DFT results

According to r2SCAN meta-GGA, B trapped at a vacancy of Ni in Ni3Si [Pm-3m] (B next to 8 Ni and 4 Si, including the vacancy's formation, B taken from α-rhombohedral B, removed Ni referred to the pure element) (remark: not checked against measurements) has a dissolution energy neglecting zero-point vibrations of 1.03 eV.
At the r2SCAN meta-GGA level, the F–vacancy complex in Rh [Fm-3m] (F neighboring 9 Rh, incl. vacancy formation, μ_F from HF with H2 as product) (remark: not checked against measurements) shows a dissolution energy neglecting zero-point vibrations of 3.74 eV and a zero-point-corrected energy of solution ΔE_sol of 3.65 eV.
At the r²SCAN+rVV10 on r²SCAN geometries level, an Ru atom inserted into amorphous HfO2 (charge q = +3, EF − E_VBM = Eg/2, mean of the per-cell minimum-energy sites) (remark: not checked against measurements; a learned potential made the glass) shows a solution energy with bulk ruthenium as the reference state of 3.14 eV and a solution energy relative to an isolated Ru atom of -3.53 eV.
According to RPBE on r²SCAN geometries, Co on Si's site in TiSi2 [Fddd] (remark: not checked against measurements) has a solution energy of Co relative to bulk Co and bulk Si of 1.31 eV.
According to r2SCAN meta-GGA, Na on Al's site in TiAl3 [I4/mmm] (the lowest of the inequivalent sites) (remark: not checked against measurements) has a solution energy of Na relative to bulk Na and bulk Al of 2.67 eV.
According to r²SCAN+rVV10 on rescaled r²SCAN geometries, F in an interstitial position in Ru [P63/mmc] (most favorable site, F 4-fold coordinated to Ru, μ_F referenced to HF consumed and H2 formed) (remark: not checked against measurements) has a dissolution energy neglecting zero-point vibrations of 5.96 eV and a dissolution energy with r2SCAN zero-point correction of 5.94 eV.
At the RPBE on r²SCAN geometries level, Fe on Al's site in NiAl [Pm-3m] (rich limits set by the pure elements or spontaneous vacancies, ignoring other compounds) (remark: not checked against measurements) shows a heat of solution of bulk iron at the Ni-rich limit of 0.08 eV and a heat of solution of bulk iron at the Al-rich limit of 1.12 eV.
According to PBEsol on r²SCAN geometries, an extra Sb atom in fluorosilicate glass (SiOF) with 7% F (charge 0, mean over cells' lowest sites) (remark: not checked against measurements; the glass is a bond-switching model) has a solution energy with bulk antimony as the reference state of 3.25 eV and a solution energy relative to an isolated Sb atom of 0.15 eV.